{"formula": "O₃PdSr", "sg": "C2/m", "xc": "HSE06", "calculated E_g [eV]": 3.1}
{"formula": "IrSi₂", "sg": "P6̄2m", "case": "on the lattice of IrGa2", "xc": "HSE06", "calculated E_g [eV]": 0.0}
{"formula": "α-NaFeO2-type HfN₂Sr", "case": "+2% biaxial strain in the (0001) plane, other dimensions held", "xc": "HSEsol", "calculated E_g [eV]": 1.2}
{"formula": "B₂Se₄Sn", "sg": "I422", "xc": "B3LYP", "calculated E_g [eV]": 2.8}
{"formula": "CGeSi₆", "sg": "P3m1", "case": "+1% biaxial strain in the (0001) plane", "xc": "r2SCAN", "calculated E_g [eV]": 0.0}
{"formula": "P4SeS", "sg": "P-1", "xc": "HSE06+D3(BJ)", "calculated E_g [eV]": 0.8}
{"formula": "Ga₂Zn₃", "sg": "P3̄m1", "xc": "HSE06", "calculated E_g [eV]": 0.0}
{"formula": "RuCuZn2", "sg": "P4/mmm", "xc": "r²SCAN+SOC", "calculated E_g [eV]": 0.0}
{"formula": "AgGa₂Zn₅", "sg": "C2/m", "case": "on the lattice of AgGa2Al5", "xc": "HSE03", "calculated E_g [eV]": 0.0}
{"formula": "As₈Ga₉N", "sg": "P31m", "xc": "HSE06", "calculated E_g [eV]": 0.4}
{"formula": "Ba2SrTiSn2O9", "sg": "P-3m1", "xc": "RS-DDH", "calculated E_g [eV]": 5.0}
{"formula": "K₂LaO₄Y", "sg": "P2/m", "case": "+1.12% shear strain between [010] and [001]", "xc": "DD-RSH-CAM", "calculated E_g [eV]": 6.8}
{"formula": "O₂Sn", "sg": "Pbca", "xc": "CAM-B3LYP", "remark": "doubtful: this method may have relaxed the cell to another structure than the given one", "calculated E_g [eV]": 5.5, "lab value": "O2Sn (P42/mnm): band gap = 3.5 eV (n-type electrode)"}
{"formula": "C₆Ti₃VZr₂", "sg": "P4/mmm", "xc": "r²SCAN+SOC", "calculated E_g [eV]": 0.0}
{"formula": "AlAsIn₃N₂P", "sg": "P1", "case": "-3% uniaxial strain along [001], other dimensions held", "xc": "HSE06", "calculated E_g [eV]": 1.1}
{"formula": "Be₂OTe", "sg": "P4̄m2", "xc": "WC", "calculated E_g [eV]": 0.0}
{"formula": "NbO₈ScSi₂", "sg": "I4̄", "xc": "LDA", "calculated E_g [eV]": 2.8}
{"formula": "Cr₂MnO₆Sn", "sg": "R3", "xc": "HISS", "calculated E_g [eV]": 4.5}
{"formula": "GaSiZr", "sg": "P6̄m2", "xc": "HSE06", "calculated E_g [eV]": 0.0}
{"formula": "MoO₈WZr", "sg": "P3m1", "xc": "RS-DDH", "calculated E_g [eV]": 5.9}
{"formula": "LaYGaSn", "sg": "Amm2", "case": "on the lattice of LaYGaAl", "xc": "HSE06", "calculated E_g [eV]": 0.0}
{"formula": "BaGeSr", "sg": "F4̄3m", "xc": "M05-2X", "calculated E_g [eV]": 2.2}
{"formula": "Ca₂GaSn", "sg": "Amm2", "xc": "MS-PBEl", "calculated E_g [eV]": 0.0}
{"formula": "rock-salt BrNa", "case": "+2% uniaxial strain along [110]", "xc": "GW (G₀W₀@PBE)", "calculated E_g [eV]": 6.7, "lab value": "unstrained BrNa (NaCl structure, Fm-3m): band gap = 7.5 eV (approximate value)"}